Computed values

Within PBEsol ΔSCF on r2SCAN+rVV10 geometries, a C atom (in C2H8GaHfO3; bonded to 3 H and Ga; one of 2 alike) of the adsorbed product of the step Hf-O-H* + GaMe3 → Hf-O-GaMe2* + CH4 (earlier: HfCl4 binds at O-H and loses Cl as HCl, then H2O replaces the grafted group's Cl with OH, releasing HCl (three times)) on α-cristobalite SiO₂(101) surface with 4.9 single silanol groups per nm² (θ = 0.61 nm⁻²) (remark: not checked against measurements; the product may have lower forms) is found to have a core-level C 1s binding-energy shift (relative to C bonded to 3 H and Ga in gaseous GaMe3) of -0.37 eV.